{"formula": "ScAgGa", "sg": "#71", "case": "(100)-oriented surface, 8.9 Å slab", "xc": "HISS", "calculated energy band gap [eV]": 0.00}
{"formula": "SrLaAgSSe2", "sg": "Cmcm", "case": "As substituting for Se, 1 in 12", "xc": "B3PW91", "remark": "doubtful", "calculated largest spacing between adjacent energy levels near the Fermi level [eV]": 1.567, "net spin magnetization integrated over the cell [μ_B]": 1, "maximum local spin moment [μ_B]": 0.284}
{"formula": "Pd8SnAs2", "sg": "P-1", "case": "(100) surface, 8.9 Å film", "xc": "DFT (r2SCAN)", "D(E) averaged from about 0.2 eV below to about 0.2 eV above EF [states/eV per atom]": 0.410}
{"formula": "TiNbIr2Co2", "sg": "#38", "xc": "SOGGA", "D(E) averaged from about 0.4 eV below to about 0.4 eV above EF [states/eV per atom]": 0.734}
{"formula": "Y4PtIn3", "sg": "P4/mmm", "case": "(110) surface, 5.0 Å film", "xc": "DFT-PBEsol", "work function Φ [eV]": 3.35}
{"formula": "La3YSb3Bi", "sg": "Immm", "xc": "hybrid DFT (HSE06)", "remark": "doubtful: it includes the strain energy of another functional's geometry", "formation energy referenced to the I4/mmm phases of La4Sb3Bi and Y4Sb3Bi [meV atom⁻¹]": 18.72}
{"formula": "tiemannite (HgSe)", "case": "scandium incorporated on the mercury sublattice, sublattice concentration 1/16", "xc": "hybrid DFT (HSE06)", "calculated gap between the highest occupied and lowest unoccupied levels [eV]": 0.000}
{"formula": "Be3ZnCd2Se3Te3", "sg": "#157", "case": "(10-10)-oriented surface, 18.3 Å slab", "xc": "hybrid DFT (HSE06)", "ionization potential (IP) [eV]": 5.85}
{"formula": "Sc2Cu2Bi", "sg": "#127", "xc": "hybrid DFT (HSE06)", "calculated energy band gap [eV]": 0.00}
{"formula": "Co2GaGe2", "sg": "#164", "case": "(0001)-oriented surface, 4.7 Å slab", "xc": "rMS-RPBEl", "D(E) averaged from about 0.2 eV below to about 0.2 eV above EF [states/eV per atom]": 0.704}
{"formula": "Zr4IrPt3Ga2Al2", "sg": "#44", "xc": "PET-OMAD-S (machine-learned potential)", "Voigt–Reuss–Hill shear modulus [GPa]": 42.00, "Young's modulus (Voigt–Reuss–Hill average) [GPa]": 114.5, "frequency of the highest optical mode at Γ in the computed cell [cm^-1]": 347.5, "Poisson's ratio (Hill)": 0.363, "polycrystalline P-wave velocity [km/s]": 4.211, "transverse wave speed cT in a polycrystalline solid [km/s]": 1.952}
{"formula": "BaFeCuGa5", "sg": "C2/m", "xc": "hybrid DFT (HSE06)", "remark": "doubtful", "volume per atom [Å³ per atom]": 19.5}
{"formula": "Au2GeSb", "sg": "#59", "xc": "MGGAC", "D(E) averaged from about 0.2 eV below to about 0.2 eV above EF [states/eV per atom]": 0.387}
{"formula": "3R-CuAlO2", "case": "palladium incorporated on the copper sublattice, sublattice concentration 1/16", "xc": "r2SCAN+rVV10", "net spin magnetization integrated over the cell [μ_B]": 1, "maximum local spin moment [μ_B]": 0.327}
{"formula": "ZrZn3", "sg": "P63/mmc", "xc": "r2SCAN+SOC", "D(E) averaged from about 0.2 eV below to about 0.2 eV above EF [states/eV per atom]": 0.382}
{"formula": "Heusler ZrAu2In", "sg": "#225", "case": "copper incorporated on the gold sublattice, sublattice concentration 1/16", "xc": "r2SCAN+D3(BJ)-ATM", "energy of substitution [eV]": 0.67}